r2SCAN gives MoSi2 (Pnma) a lattice parameter a of 6.050 Å, a lattice constant b of 3.333 Å and a unit-cell edge length c of 8.376 Å.